When Y4Si3GeO14 (P21) is calculated with LDA (remark: doubtful: it includes the strain energy of another functional's geometry), the formation enthalpy is -3.46 eV per atom.

We ran PBEsol on Ni5Cu3Au (Imm2) and found that its formation enthalpy is 0.05 eV per atom.

We ran r2SCAN on MgCdZn2Se4 (Cm) and found that its formation enthalpy is -0.97 eV per atom.

When tetragonal Hf2TiGa2 (P4/mbm, No. 127) is calculated with PET-OMat-S (machine-learned potential), the formation enthalpy is -0.42 eV per atom.

We ran PBEsol on Sr3Zn2Sn4 (C2/m) and found that its formation enthalpy is -0.55 eV per atom.

When HfZr2PtAu2Al3 (Amm2) is calculated with PBEsol, the formation enthalpy is -0.83 eV per atom.

We ran PBEsol on monoclinic TaNbAl2F10 (C2/m, No. 12) (remark: doubtful: it relaxed to a cell whose proportions differ from the given one's by over 8%) and found that its formation enthalpy is -2.48 eV per atom.

When anti-PbCl2-type Rb2Te is calculated with r2SCAN, the formation enthalpy is -1.20 eV per atom.

When rhombohedral Ba2MgAu6Si (R-3m, No. 166) is calculated with PET-OMAD-S (machine-learned potential), the formation enthalpy is -0.51 eV per atom.

We ran r2SCAN on Ba3Fe2ZnO9 (P-3m1) and found that its formation enthalpy is -2.12 eV per atom.

We ran vdW-DF-C09 on tetragonal MnCo4Al5 (P4/mmm, No. 123) (remark: doubtful: it includes the strain energy of another functional's geometry) and found that its formation enthalpy is -0.53 eV per atom.

We ran r2SCAN+D4 on trigonal RbKAg2Te2 (P-3m1, No. 164) (remark: doubtful: it includes the strain energy of another functional's geometry) and found that its formation enthalpy is -0.74 eV per atom.